ordered Mg0.6Cd0.4O (space group #139) by DFT (r2SCAN) (remark: without LO-TO splitting) -> highest zone-center phonon frequency 635 cm-1